{"compound": "In2CuAgTe4", "space_group": "I-42m, #121", "system": "negative charge carriers (e⁻)", "method": "r2SCAN with spin–orbit coupling", "remark": "The undoped crystal's own electrons and holes change the coefficient by 10 μV/K or more up to 10¹⁹ per cm³ at 600 K and up to 10¹⁹ at 900 K, and the second set's often at heavier doping and lower temperature too. Those values hang on the gap, and on giving electrons and holes the same relaxation time. r2SCAN usually makes a gap too narrow. HSE06 gives these bands a gap of 0.52 eV", "Seebeck coefficient α for a doping density of 1e+18/cm³ at room temperature [μV/K]": -130, "Seebeck coefficient α for a doping density of 1e+19/cm³ at room temperature [μV/K]": -112, "Seebeck coefficient α for a doping density of 1e+20/cm³ at room temperature [μV/K]": -50}
{"compound": "ScAg2YO4", "space_group": "P-3m1, #164", "system": "p-type carriers", "method": "r2SCAN with spin–orbit coupling", "Seebeck coefficient α for a doping density of 1e+18/cm³ at room temperature [μV/K]": 753, "Seebeck coefficient α for a doping density of 1e+19/cm³ at room temperature [μV/K]": 555, "Seebeck coefficient α for a doping density of 1e+20/cm³ at room temperature [μV/K]": 358, "Seebeck coefficient α for a doping density of 1e+21/cm³ at room temperature [μV/K]": 171}
{"compound": "α-B2O3", "space_group": "P3_121, #152", "system": "negative charge carriers (e⁻)", "method": "HSE06 with spin–orbit coupling", "Seebeck coefficient α for a doping density of 1e+18/cm³ at room temperature [μV/K]": -639, "Seebeck coefficient α for a doping density of 1e+19/cm³ at room temperature [μV/K]": -441, "Seebeck coefficient α for a doping density of 1e+20/cm³ at room temperature [μV/K]": -249, "Seebeck coefficient α for a doping density of 1e+21/cm³ at room temperature [μV/K]": -94}
{"compound": "monazite-type YPO4", "system": "p-type carriers", "method": "HSE06 with spin–orbit coupling", "remark": "The holes are so heavy that they may hop rather than move in bands, which the calculation assumes", "Seebeck coefficient α for a doping density of 1e+18/cm³ at room temperature [μV/K]": 733, "Seebeck coefficient α for a doping density of 1e+19/cm³ at room temperature [μV/K]": 535, "Seebeck coefficient α for a doping density of 1e+20/cm³ at room temperature [μV/K]": 337, "Seebeck coefficient α for a doping density of 1e+21/cm³ at room temperature [μV/K]": 141}
{"compound": "CuLuO2", "space_group": "R-3m, #166", "system": "negative charge carriers (e⁻)", "method": "HSE06 with spin–orbit coupling", "Seebeck coefficient α for a doping density of 1e+18/cm³ at room temperature [μV/K]": -489, "Seebeck coefficient α for a doping density of 1e+19/cm³ at room temperature [μV/K]": -300, "Seebeck coefficient α for a doping density of 1e+20/cm³ at room temperature [μV/K]": -160, "Seebeck coefficient α for a doping density of 1e+21/cm³ at room temperature [μV/K]": -57}
{"compound": "Nb2TiUO10", "space_group": "Fddd, #70", "system": "p-type carriers", "method": "r2SCAN with spin–orbit coupling", "remark": "The holes are so heavy that they may hop rather than move in bands, which the calculation assumes", "Seebeck coefficient α for a doping density of 1e+18/cm³ at room temperature [μV/K]": 753, "Seebeck coefficient α for a doping density of 1e+19/cm³ at room temperature [μV/K]": 555, "Seebeck coefficient α for a doping density of 1e+20/cm³ at room temperature [μV/K]": 357, "Seebeck coefficient α for a doping density of 1e+21/cm³ at room temperature [μV/K]": 164}
{"compound": "Cu2YLaO2Se2", "space_group": "P4mm, #99", "system": "p-type carriers", "method": "HSE06 with spin–orbit coupling", "Seebeck coefficient α for a doping density of 1e+18/cm³ at room temperature [μV/K]": 481, "Seebeck coefficient α for a doping density of 1e+19/cm³ at room temperature [μV/K]": 290, "Seebeck coefficient α for a doping density of 1e+20/cm³ at room temperature [μV/K]": 142, "Seebeck coefficient α for a doping density of 1e+21/cm³ at room temperature [μV/K]": 56}
{"compound": "InSr3P3", "space_group": "Pnma, #62", "system": "p-type carriers", "method": "r2SCAN with spin–orbit coupling", "remark": "The undoped crystal's own electrons and holes change the coefficient by 10 μV/K or more up to 10¹⁸ per cm³ at 900 K, and the second set's often at heavier doping and lower temperature too. Those values hang on the gap, and on giving electrons and holes the same relaxation time. r2SCAN usually makes a gap too narrow. HSE06 gives these bands a gap of 1.42 eV", "Seebeck coefficient α for a doping density of 1e+18/cm³ at room temperature [μV/K]": 458, "Seebeck coefficient α for a doping density of 1e+19/cm³ at room temperature [μV/K]": 265, "Seebeck coefficient α for a doping density of 1e+20/cm³ at room temperature [μV/K]": 113, "Seebeck coefficient α for a doping density of 1e+21/cm³ at room temperature [μV/K]": 40}